- MgPd6Ga (Cmmm), (110) surface: r2SCAN (remark: perhaps lowered by a distortion) surface energy 1.5 J/m2